compound	case	functional	remark	result
single Rh adatom at an A-type step on Rh(111) with 50% Zn in the edge row, at every other site	-	transition-state theory on PBEsol	the same calculation in r2SCAN+rVV10 missed its lab check on barriers; the added element's arrangement is assumed; the prefactor is assumed, and may be tenfold off	per-path rate constant for interlayer exchange down the step at 25 °C 9.7e+08 s⁻¹; per-path rate constant for interlayer exchange down the step at 100 °C 5.4e+09 s⁻¹; per-path rate constant for interlayer exchange down the step at 250 °C 3.9e+10 s⁻¹; per-path rate constant for interlayer exchange down the step at 400 °C 1.2e+11 s⁻¹
amorphous GeSe	reaction Ge-Se + H2O → Ge-OH + H-Se of one molecule with one Ge-Se bond, at one 2.43 Å bond picked for a low transition state, with the attacked Ge bonded to 2 Se and 2 Ge, and the leaving Se to 2 Ge at an angle of 94° to the bond, in the product	r²SCAN+rVV10	a learned potential made the glass	Ge–Se distance (attacked atom to leaving atom) 3.84 Å; interatomic distance from the attacked Ge center to the O of the reacting molecule 1.89 Å; interatomic distance between the reacting molecule's O and the migrating H 2.67 Å; internuclear distance r from the migrating H to the leaving-group Se 1.48 Å